{"compound": "methyl-functionalized amorphous SiO2 (model of SiOCH) with 2.8 Si-CH3/nm² and 1.4 OH/nm²", "system": "reaction C4H7O2* + H2 → nPrCOOH + H* at a full inhibitor layer of butanoic acid (bound by nPrCOOH + OH* → C4H7O2* + H2O; 0.7 per nm²), at a gas pressure of 10 Pa, in a 1.45 nm² simulation cell", "method": "transition-state theory on ωB97M-V//r2SCAN+rVV10", "remark": "r2SCAN+rVV10 missed its lab check on layers' densities and losses; one patch of a glass that a learned potential made; the slab may have a lower form", "log₁₀ of the net reaction rate per surface site (s⁻¹) at 150 °C, side reactions ignored": -17.5, "log₁₀ of the net reaction rate per surface site (s⁻¹) at 250 °C, side reactions ignored": -13.8, "log₁₀ of the net reaction rate per surface site (s⁻¹) at 350 °C, side reactions ignored": -11.2, "log₁₀ of the net reaction rate per surface site (s⁻¹) at 450 °C, side reactions ignored": -9.3}
{"compound": "amorphous HfO2 surface bearing 6.7 OH groups per nm²", "system": "reaction [C2H2N3]* + HfCp(NMe2)3 → NMe2* + [C2H2N3]Hf(C5H5)(NMe2)2* (HfCp(NMe2)3 = (cyclopentadienyl)tris(dimethylamido)hafnium) at a full inhibitor layer of 1,2,4-triazole (bound by triazole + OH* → C2H2N3* + H2O; 4.2 per nm²), at a gas pressure of 10 Pa, in a 1.19 nm² simulation cell", "method": "transition-state theory on ωB97M-V//r2SCAN+rVV10", "remark": "not checked against measurements; an unconfirmed saddle; one patch of a glass that a learned potential made; the product can fall back, so it assumes a further step that takes 1 s; with estimated vibrations", "log₁₀ of the net reaction rate per surface site (s⁻¹) at 150 °C, side reactions ignored": -18.0, "log₁₀ of the net reaction rate per surface site (s⁻¹) at 250 °C, side reactions ignored": -15.9, "log₁₀ of the net reaction rate per surface site (s⁻¹) at 350 °C, side reactions ignored": -15.4}
{"compound": "bare TiN(100)", "system": "reaction Ru(tmm)(CO)3 → Ru(tmm)(CO)2* + CO* (Ru(tmm)(CO)3 = tricarbonyl(trimethylenemethane)ruthenium) at a full inhibitor layer of benzoic acid (bound by PhCOOH → C7H5O2* + ½ H2; 5.6 per nm²), 1.78 nm² cell, gas at 10 Pa", "method": "transition-state theory on rev-vdW-DF2//r2SCAN+rVV10", "remark": "not checked against measurements; a surface atom is drawn up, over an unknown barrier; from a constrained structure, not a true saddle; the final products' energy is unknown; with estimated vibrations", "log₁₀ of the net reaction rate per surface site (s⁻¹) at 150 °C, side reactions ignored": -82.7, "log₁₀ of the net reaction rate per surface site (s⁻¹) at 250 °C, side reactions ignored": -67.4, "log₁₀ of the net reaction rate per surface site (s⁻¹) at 350 °C, side reactions ignored": -56.9}
{"compound": "clean Cu(110) surface", "system": "reaction MoCl5 → MoCl4* + Cl* at a full inhibitor layer of butanethiol (bound by BuSH → C4H9S* + ½ H2; 5.6 per nm²), less one molecule per cell,, at a gas pressure of 10 Pa, in a 1.08 nm² simulation cell", "method": "transition-state theory on r2SCAN+rVV10", "remark": "not checked against measurements; from a constrained structure, not a true saddle; the adsorbed precursor is ionized, so this holds only at about one per cell; the inhibitors move aside, over an unknown barrier; the top may be a constrained point on the way into the layer; with estimated vibrations", "log₁₀ of the net reaction rate per surface site (s⁻¹) at 250 °C, side reactions ignored": 4.1, "log₁₀ of the net reaction rate per surface site (s⁻¹) at 400 °C, side reactions ignored": 4.1, "log₁₀ of the net reaction rate per surface site (s⁻¹) at 550 °C, side reactions ignored": 4.0}
{"compound": "clean W(110) surface", "system": "reaction C4H9S* → C4H8 + SH* at a full inhibitor layer of butanethiol (bound by BuSH → C4H9S* + ½ H2; 6.1 per nm²), lateral cell area: 1.48 nm²", "method": "transition-state theory on rev-vdW-DF2//r2SCAN+rVV10", "remark": "r2SCAN+rVV10 missed its lab check on layers' densities and losses; the loss may only thin the layer; with estimated vibrations", "log₁₀ of the net reaction rate per surface site (s⁻¹) at 150 °C, side reactions ignored": -10.1, "log₁₀ of the net reaction rate per surface site (s⁻¹) at 250 °C, side reactions ignored": -5.7, "log₁₀ of the net reaction rate per surface site (s⁻¹) at 350 °C, side reactions ignored": -2.7, "log₁₀ of the net reaction rate per surface site (s⁻¹) at 450 °C, side reactions ignored": -0.5}
{"compound": "clean Ru(0001) surface", "system": "reaction AlH3(NMe3) → AlH2(NMe3)* + H* (AlH3(NMe3) = trihydrido(trimethylamine)aluminium) at a full inhibitor layer of butanethiol (bound by BuSH → C4H9S* + ½ H2; 5.7 per nm²), less one molecule per cell,, at a gas pressure of 10 Pa, in a 1.57 nm² simulation cell", "method": "transition-state theory on optB88-vdW//r2SCAN+rVV10", "remark": "not checked against measurements; from a constrained structure, not a true saddle; other bonds change too; the top may be a constrained point on the way into the layer; with estimated vibrations", "log₁₀ of the net reaction rate per surface site (s⁻¹) at 150 °C, side reactions ignored": 2.0, "log₁₀ of the net reaction rate per surface site (s⁻¹) at 250 °C, side reactions ignored": 1.5, "log₁₀ of the net reaction rate per surface site (s⁻¹) at 350 °C, side reactions ignored": 1.3}